Computed values

Task: estimate the r2SCAN+rVV10 result for Ge-doped m-Hf₀.₅Zr₀.₅O₂ (P21/c), 6.25 cat% Ge (epitaxial constraint: polar phase (001), biaxial strain -3%, orientation of lowest energy for this phase, 1 SQS, Hf₁₅Zr₁₅Ge₂O₆₄).
Answer: mean Ge charge state from Bader partitioning, positive for electron loss 2.54 e, mean Hf charge state from Bader partitioning, positive for electron loss 2.71 e, mean Zr charge state from Bader partitioning, positive for electron loss 2.68 e and mean O charge state from Bader partitioning, positive for electron loss -1.34 e